First-principles data

InGaZnO₄ with an amorphous structure, Zn atom (neighbours O at 1.86, 1.97 and 2.12 Å; H at 1.78 Å; nearest metal In at 3.02 Å; 1.78 Å from the defect) at an O vacancy holding one H (charge 0; as H on metal; the missing O was bonded to 1 In, 1 Ga and 2 Zn; nearest metals Ga at 2.0 Å, Zn at 2.2 Å, In at 2.3 Å, Zn at 2.4 Å and In at 3.5 Å) by LAK on r2SCAN geometries (remark: a learned potential made the glass; it may ionize in a larger cell; this form is never the stable one in HSE06) → net s spin on the atom (in its PAW sphere) 0.003 electrons, net p spin on the atom (in its PAW sphere) 0.006 electrons, net d spin on the atom (in its PAW sphere) 0.003 electrons